{"compound": "MoWS3Te", "space_group": "P3m1, no. 156", "system": "biaxially strained by +3% in the (0001) plane", "method": "PBE+D3(BJ)", "relative change in the (0001) interplanar spacing [%]": -1.036}
{"compound": "BiInPt6", "space_group": "P4/mmm, no. 123", "method": "PBE", "electronic density of states near the Fermi level (within about 0.2 eV) [states/eV per atom]": 0.441}
{"compound": "Cs2ZrF4I2", "space_group": "P4/mmm", "method": "PBE", "remark": "without LO-TO splitting", "maximum zone-center phonon frequency (no LO-TO splitting) [1/cm]": 536}
{"compound": "SnCd4SiO8", "space_group": "F-43m, no. 216", "method": "r²SCAN", "crystal density [g/cm^3]": 6.651, "mean NN distance [Å]": 1.944, "a-axis lattice constant [Å]": 8.977, "mean bond length between the Cd site and its 6 nearest neighbours [Å]": 2.324}